| Crystal | Space group | Theory | Remark | Result |
|---|---|---|---|---|
| In2NiPd | P4/mmm, no. 123 | PET-OMat-S (machine-learned potential) | without LO-TO splitting | top zone-centre optical mode 179 cm-1 |
| CuAgCdSiSe2Te2 | P1 | WC | doubtful: it includes the strain energy of another functional's geometry | energy of mixing ΔE_mix (reference states: Cu2CdSiSe2Te2 and Ag2CdSiSe2Te2, both in space group C2) -0.173 meV per atom |